First-principles data

r2SCAN+rVV10 predicts that the reaction O-H* + Mn(EtCp)2 → O-Mn(EtCp)* + EtCpH (first ligand exchange) on α-cristobalite SiO2(101) with 4.9 Q3 silanols (single Si-OH) per nm² (1.63 nm² cell) has a transition-state interatomic distance of the H–C bond made in the reaction of 1.40 angstrom, a transition-state interatomic distance of the Mn–O bond made in the reaction of 2.12 angstrom, a TS bond length of the O–H bond that is cleaved of 1.26 angstrom, a TS bond length r(Mn–C), shortest of 5 bonds broken in the reaction of 2.31 angstrom, a TS bond length r(Mn–C), longest of 5 bonds broken in the reaction of 2.95 angstrom and a lower limit of the transition-state imaginary frequency of 1113 1/cm.